Calculations on orthorhombic Ba4AgAuO6 in No. 63 with DFT (r2SCAN) yield a G-modulus of 35.7 GPa, a modulus of elasticity of 93.0 GPa, a Poisson ratio of 0.30, a calculated density of 7.17 g/cc, a bulk modulus of 75.3 GPa and a universal anisotropy factor AU of 0.38.
With DFT (r2SCAN), we obtain for orthorhombic LiRuO2 in No. 58 a G-modulus of 117 GPa, a modulus of elasticity of 296 GPa, a Poisson ratio of 0.27, a calculated density of 6.70 g/cc, a bulk modulus of 211 GPa and a universal anisotropy factor AU of 0.28.
Calculations on LaPd5InP2 in P4/mmm with DFT (r2SCAN) yield a G-modulus of 43.7 GPa, a modulus of elasticity of 119 GPa, a Poisson ratio of 0.36, a calculated density of 9.29 g/cc, a bulk modulus of 142 GPa and a universal anisotropy factor AU of 0.57.
Calculations on monoclinic La4As2PSe in No. 10 with r2SCAN+rVV10 yield a G-modulus of 44.8 GPa, a modulus of elasticity of 112 GPa, a Poisson ratio of 0.25, a calculated density of 5.91 g/cc, a bulk modulus of 75.2 GPa and a universal anisotropy factor AU of 1.0.
With r2SCAN+rVV10, we obtain for tetragonal C20H36BrCuN4 in No. 119 a G-modulus of 4.3 GPa, a modulus of elasticity of 11.4 GPa, a Poisson ratio of 0.34, a calculated density of 1.26 g/cc, a bulk modulus of 11.4 GPa and a universal anisotropy factor AU of 0.51.
Calculations on TaRu3 in P-6m2 with DFT (r2SCAN) yield a G-modulus of 60.5 GPa, a modulus of elasticity of 169 GPa, a Poisson ratio of 0.40, a calculated density of 13.7 g/cc, a bulk modulus of 284 GPa and a universal anisotropy factor AU of 4.4.
With DFT (r2SCAN), we obtain for hexagonal CaY5Al3 in No. 193 a G-modulus of 36.0 GPa, a modulus of elasticity of 88.0 GPa, a Poisson ratio of 0.22, a calculated density of 3.88 g/cc, a bulk modulus of 52.5 GPa and a universal anisotropy factor AU of 0.15.
With DFT (r2SCAN), we obtain for orthorhombic Ca2YPt in No. 38 a G-modulus of 18.9 GPa, a modulus of elasticity of 48.2 GPa, a Poisson ratio of 0.28, a calculated density of 4.68 g/cc, a bulk modulus of 33.4 GPa and a universal anisotropy factor AU of 0.45.
With DFT (r2SCAN), we obtain for tetragonal Y4ScP5 in No. 87 a G-modulus of 64.1 GPa, a modulus of elasticity of 156 GPa, a Poisson ratio of 0.22, a calculated density of 4.16 g/cc, a bulk modulus of 91.4 GPa and a universal anisotropy factor AU of 0.35.
With r2SCAN+rVV10, we obtain for monoclinic C2H5IN6PbS in No. 14 a G-modulus of 8.2 GPa, a modulus of elasticity of 22.0 GPa, a Poisson ratio of 0.33, a calculated density of 3.67 g/cc, a bulk modulus of 21.6 GPa and a universal anisotropy factor AU of 1.9.
Calculations on YCr2MoO6 in R3 with r2SCAN+U yield a G-modulus of 81.2 GPa, a modulus of elasticity of 212 GPa, a Poisson ratio of 0.31, a calculated density of 5.72 g/cc, a bulk modulus of 179 GPa and a universal anisotropy factor AU of 0.34.
Calculations on tetragonal Sr5As2OS in No. 123 with r2SCAN+rVV10 yield a G-modulus of 34.3 GPa, a modulus of elasticity of 84.1 GPa, a Poisson ratio of 0.22, a calculated density of 4.21 g/cc, a bulk modulus of 50.8 GPa and a universal anisotropy factor AU of 0.21.
Calculations on cubic HoMn2 in No. 227 with DFT (r2SCAN) yield a G-modulus of 47.0 GPa, a modulus of elasticity of 111 GPa, a Poisson ratio of 0.18, a calculated density of 7.74 g/cc, a bulk modulus of 57.4 GPa and a universal anisotropy factor AU of 0.03.
With r2SCAN+rVV10, we obtain for triclinic CsK2O in No. 2 a G-modulus of 2.2 GPa, a modulus of elasticity of 5.9 GPa, a Poisson ratio of 0.33, a calculated density of 2.18 g/cc, a bulk modulus of 5.3 GPa and a universal anisotropy factor AU of 12.
In the lab, AgInSe2 (chalcopyrite, I-42d) shows a density of 5.81 g/cm³ (X-ray) and a bulk modulus of 42 GPa. Calculations on orthorhombic AgInSe2 in No. 33 with r2SCAN+rVV10 yield a G-modulus of 12.4 GPa, a modulus of elasticity of 34.5 GPa, a Poisson ratio of 0.39, a calculated density of 5.72 g/cc, a bulk modulus of 52.9 GPa and a universal anisotropy factor AU of 0.29.
With DFT (r2SCAN), we obtain for Ti2AgZn3 in P4/mmm a G-modulus of 55.9 GPa, a modulus of elasticity of 144 GPa, a Poisson ratio of 0.29, a calculated density of 7.16 g/cc, a bulk modulus of 112 GPa and a universal anisotropy factor AU of 0.90.
With DFT (r2SCAN), we obtain for tetragonal Y2Pt3AlSi4 in No. 115 a G-modulus of 51.9 GPa, a modulus of elasticity of 140 GPa, a Poisson ratio of 0.35, a calculated density of 8.73 g/cc, a bulk modulus of 150 GPa and a universal anisotropy factor AU of 0.75.
With DFT (r2SCAN), we obtain for orthorhombic Y2Ni2Pt in No. 71 a G-modulus of 25.7 GPa, a modulus of elasticity of 72.0 GPa, a Poisson ratio of 0.40, a calculated density of 8.98 g/cc, a bulk modulus of 120 GPa and a universal anisotropy factor AU of 1.9.
With DFT (r2SCAN), we obtain for triclinic BaCu(CO3)2 in No. 2 a G-modulus of 17.8 GPa, a modulus of elasticity of 46.6 GPa, a Poisson ratio of 0.31, a calculated density of 4.04 g/cc, a bulk modulus of 17.0 GPa and a universal anisotropy factor AU of 9.9.
When B6H10 (orthorhombic) is measured, the density is 0.86 g/cm³ (solid, below its melting point). Calculations on orthorhombic B6H10 in No. 36 with r2SCAN+rVV10 yield a G-modulus of 4.0 GPa, a modulus of elasticity of 10.4 GPa, a Poisson ratio of 0.28, a calculated density of 0.89 g/cc, a bulk modulus of 8.0 GPa and a universal anisotropy factor AU of 0.54.
With DFT (r2SCAN), we obtain for rhombohedral Hf3Ru4Al in No. 166 a G-modulus of 103 GPa, a modulus of elasticity of 266 GPa, a Poisson ratio of 0.29, a calculated density of 12.6 g/cc, a bulk modulus of 213 GPa and a universal anisotropy factor AU of 0.16.
Calculations on half-Heusler MgNiBi with DFT (r2SCAN) yield a G-modulus of 39.3 GPa, a modulus of elasticity of 101 GPa, a Poisson ratio of 0.28, a calculated density of 8.14 g/cc, a bulk modulus of 78.0 GPa and a universal anisotropy factor AU of 0.01.
With DFT (r2SCAN), we obtain for tetragonal YRuPtGe2 in No. 119 a G-modulus of 76.2 GPa, a modulus of elasticity of 196 GPa, a Poisson ratio of 0.28, a calculated density of 9.95 g/cc, a bulk modulus of 150 GPa and a universal anisotropy factor AU of 0.16.
Calculations on tetragonal Hf2NiPdCu2In2 in No. 115 with DFT (r2SCAN) yield a G-modulus of 52.0 GPa, a modulus of elasticity of 140 GPa, a Poisson ratio of 0.34, a calculated density of 11.3 g/cc, a bulk modulus of 148 GPa and a universal anisotropy factor AU of 1.9.
Calculations on rhombohedral Cs2Sr(SeO3)2 in No. 166 with DFT (r2SCAN) yield a G-modulus of 15.9 GPa, a modulus of elasticity of 41.4 GPa, a Poisson ratio of 0.30, a calculated density of 4.48 g/cc, a bulk modulus of 33.1 GPa and a universal anisotropy factor AU of 1.0.
Calculations on tetragonal CaPt2Al2 in No. 139 with DFT (r2SCAN) yield a G-modulus of 33.3 GPa, a modulus of elasticity of 90.7 GPa, a Poisson ratio of 0.36, a calculated density of 8.59 g/cc, a bulk modulus of 109 GPa and a universal anisotropy factor AU of 0.23.
Calculations on antiperovskite Dy3AlC with DFT (r2SCAN) yield a G-modulus of 68.7 GPa, a modulus of elasticity of 162 GPa, a Poisson ratio of 0.18, a calculated density of 7.56 g/cc, a bulk modulus of 84.0 GPa and a universal anisotropy factor AU of 0.04.
With DFT (r2SCAN), we obtain for Mg3TiZn8 in P3m1 a G-modulus of 50.9 GPa, a modulus of elasticity of 127 GPa, a Poisson ratio of 0.25, a calculated density of 5.67 g/cc, a bulk modulus of 83.1 GPa and a universal anisotropy factor AU of 0.06.
Measurements on Ba3MnTa2O9 (P-3m1) find a density of 7.709 g/cm³ (perovskite, theoretical density from lattice constants). With r2SCAN+U, we obtain for trigonal Ba3MnTa2O9 in No. 164 a G-modulus of 79.9 GPa, a modulus of elasticity of 203 GPa, a Poisson ratio of 0.27, a calculated density of 7.66 g/cc, a bulk modulus of 147 GPa and a universal anisotropy factor AU of 0.09.
Calculations on monoclinic Cs3VO3Se in No. 11 with r2SCAN+rVV10 yield a G-modulus of 13.6 GPa, a modulus of elasticity of 34.6 GPa, a Poisson ratio of 0.28, a calculated density of 4.56 g/cc, a bulk modulus of 24.9 GPa and a universal anisotropy factor AU of 0.29.
Calculations on tetragonal Cu4ScSe4 in No. 121 with DFT (r2SCAN) yield a G-modulus of 29.4 GPa, a modulus of elasticity of 77.1 GPa, a Poisson ratio of 0.31, a calculated density of 5.58 g/cc, a bulk modulus of 67.5 GPa and a universal anisotropy factor AU of 0.16.
Calculations on tetragonal Ag2BeGeS4 in No. 82 with DFT (r2SCAN) yield a G-modulus of 22.2 GPa, a modulus of elasticity of 60.3 GPa, a Poisson ratio of 0.36, a calculated density of 4.47 g/cc, a bulk modulus of 70.4 GPa and a universal anisotropy factor AU of 0.61.